DFT-r2SCAN gives the (10-14) surface of layered LiCoO2 in R-3m (no spin) a surface energy of 1.39 J/m². DFT-r2SCAN predicts that the (001) surface of TaNi4IrBi2 in P4/mmm (no spin) has a surface energy of 0.04 J/m². DFT-r2SCAN predicts that the (110) surface of L12 LaSn3 has a surface energy of 0.65 J/m². DFT-r2SCAN predicts that the (1-10) surface of Sr16Bi8Sc6InRhO48 in P-1 (remark: may be polar) has a surface energy of 1.19 J/m². DFT-PBEsol predicts that the (001) surface of Y4GaZrS4 in I4/m has a surface energy of 0.81 J/m². DFT-r2SCAN gives the (1-11) surface of Zn4Ti3Ge3O16 in P1 (remark: may be polar) a surface energy of 1.07 J/m². r2SCAN+rVV10 predicts that the (201) surface of α′-P4Se3 has a surface energy of 0.16 J/m². r2SCAN+rVV10 gives the (0001) surface of Nb4C3Bi2 in P-3m1 a surface energy of 0.22 J/m². DFT-r2SCAN gives the (01-12) surface of Gd2V2O2Se3 in P3m1 (remark: may be polar) a surface energy of 1.39 J/m². DFT-r2SCAN gives the (100) surface of Ba4P2S in I-42d a surface energy of 0.54 J/m². DFT-r2SCAN predicts that the (10-12) surface of ZrTaC2 in P63/mmc has a surface energy of 2.35 J/m². DFT-r2SCAN gives the (0001) surface of Be2HfN2 in R-3m a surface energy of 0.07 J/m². DFT-r2SCAN gives the (101) surface of PbSi9O20 in I-4 (remark: may be polar) a surface energy of 1.57 J/m². DFT-r2SCAN predicts that the (20-21) surface of Ca3PbO in P6_3/mmc (remark: perhaps lowered by a distortion) has a surface energy of 0.88 J/m². DFT-r2SCAN predicts that the (20-1) surface of WPt3 in Cm has a surface energy of 2.50 J/m². r2SCAN+rVV10 gives the (121) surface of La32BTe23 in I-4 a surface energy of 0.94 J/m². DFT (LDA) gives the (101) surface of ZrNi4Ge2 in P4_2/mnm (non-spin-polarized) a surface energy of 2.29 J/m². DFT-r2SCAN gives the (001) surface of Y5NbWO12 in C2 a surface energy of 1.58 J/m². DFT-r2SCAN gives the (112) surface of Ni5AlGe in P4/mmm a surface energy of 1.91 J/m². r2SCAN+rVV10 predicts that the (0001) surface of K2Sc6Te9 in P-31m has a surface energy of 0.34 J/m². DFT-r2SCAN predicts that the (30-31) surface of ZrRuB in P-62m has a surface energy of 2.90 J/m². DFT-r2SCAN predicts that the (013) surface of Li10Mg(PO4)4 in Pm (remark: may be polar) has a surface energy of 0.65 J/m². DFT-r2SCAN predicts that the (011) surface of Zr3SiN in Cmcm has a surface energy of 2.13 J/m². DFT-r2SCAN predicts that the (110) surface of ScFe in Pm-3m has a surface energy of 0.75 J/m². r2SCAN+rVV10 gives the (320) surface of CuGaO2 in Pna2_1 a surface energy of 1.14 J/m². DFT-r2SCAN gives the (201) surface of BaMgSe2 in Pnma a surface energy of 0.50 J/m². DFT-r2SCAN predicts that the (111) surface of Co5Al4Si in P4/mmm has a surface energy of 2.33 J/m². r2SCAN+rVV10 gives the (0001) surface of CaBiCoSc2I4 in R3m (no spin) a surface energy of 0.10 J/m². DFT-r2SCAN predicts that the (114) surface of Ti3NbGaGe7 in Imm2 has a surface energy of 1.24 J/m². r2SCAN+rVV10 predicts that the (001) surface of Gd3NTe3 in Pnma has a surface energy of 0.46 J/m². DFT-r2SCAN gives the (100) surface of Hf3NiPt2 in Cmcm (no spin) a surface energy of 2.06 J/m². DFT-r2SCAN gives the (01-18) surface of NdAlO3 in R-3c a surface energy of 1.73 J/m².